Calculated properties

orthorhombic Sn₂FeMg [Cmcm] | r2SCAN | magnetization M: 0.00 Bohr magnetons per atom
orthorhombic ThMnCsS₃ [Cmcm] | r²SCAN+rVV10 | magnetization M: 0.67 Bohr magnetons per atom
trigonal Al₃Fe₈Sc [P3m1] | r2SCAN | magnetization M: 0.00 Bohr magnetons per atom
orthorhombic Ag₂Pd₆Ni [Fmmm] | r2SCAN | magnetization M: 0.22 Bohr magnetons per atom
orthorhombic ZrCrInS₃ [Cmcm] | r2SCAN | magnetization M: 0.00 Bohr magnetons per atom
tetragonal ZnAgCaF₆ [P4₂nm] | r2SCAN | magnetization M: 0.00 Bohr magnetons per atom
monoclinic CrP₄ [C2/c] | r2SCAN | magnetization M: 0.10 Bohr magnetons per atom
tetragonal Co₈LaSi₅ [I4/mcm] | r2SCAN | magnetization M: 0.65 Bohr magnetons per atom
cubic Mn₄CrNb [F4̄3m] | r2SCAN | magnetization M: 0.00 Bohr magnetons per atom
monoclinic Ni₃Fe₃P₂ [C2] | r2SCAN | magnetization M: 0.00 Bohr magnetons per atom
hexagonal Cs₂BO₃ [P6₃/mmc] | r2SCAN | magnetization M: 0.17 Bohr magnetons per atom
orthorhombic NiTe₅ [Cmmm] | r²SCAN+rVV10 | magnetization M: 0.00 Bohr magnetons per atom
tetragonal GaIn₂Ti₉ [P4/mmm] | r2SCAN | magnetization M: 1.12 Bohr magnetons per atom
tetragonal HgNaRb₂F₆ [I4/m] | r2SCAN | magnetization M: 0.10 Bohr magnetons per atom
rhombohedral MnCe₃Rb₄S₈ [R3̄m] | r²SCAN+rVV10 | magnetization M: 0.35 Bohr magnetons per atom
monoclinic Ir₃AgO₉ [P2₁/m] | r2SCAN | magnetization M: 0.00 Bohr magnetons per atom
tetragonal IrRh₃Sr₈O₁₆ [I4̄] | r2SCAN | magnetization M: 0.14 Bohr magnetons per atom
LaFe2C2 [Fddd] | r2SCAN | magnetization M: 0.00 Bohr magnetons per atom
triclinic V₂FeO₆ [P1̄] | r²SCAN+U | magnetization M: 0.00 Bohr magnetons per atom
cubic Os₄UP₁₂ [Im3̄] | r2SCAN | magnetization M: 0.12 Bohr magnetons per atom
orthorhombic Pd₂Y₇Te₂ [Imm2] | r2SCAN | magnetization M: 0.09 Bohr magnetons per atom
hexagonal Pd₅Co [P6̄2m] | r2SCAN | magnetization M: 0.66 Bohr magnetons per atom
rhombohedral Yb₂(C₃H₂O₆)₃·6H₂O [R32] | r²SCAN+rVV10 | magnetization M: 0.04 Bohr magnetons per atom
Ba3SrIn2 [Pmc21] | r2SCAN | magnetization M: 0.00 Bohr magnetons per atom
tetragonal Sr₄GeP [P4/mmm] | r2SCAN | magnetization M: 0.14 Bohr magnetons per atom
monoclinic Ru₉MgLa₂Sr₁₈O₄₀ [C2/m] | r2SCAN | magnetization M: 0.26 Bohr magnetons per atom
NiRh3B2 [Ibam] | r2SCAN | magnetization M: 0.00 Bohr magnetons per atom
monoclinic CuRh₂ [C2/m] | r2SCAN | magnetization M: 0.30 Bohr magnetons per atom
cubic RuZnBa₂O₆ [Fm3̄m] | r2SCAN | magnetization M: 0.20 Bohr magnetons per atom
CoIr5Ga4 [P4/mmm] | r2SCAN | magnetization M: 0.27 Bohr magnetons per atom
FePd8Al2 [Immm] | r2SCAN | magnetization M: 0.00 Bohr magnetons per atom
cubic Sn₁₂Co₄Ca [Im3̄] | r2SCAN | magnetization M: 0.00 Bohr magnetons per atom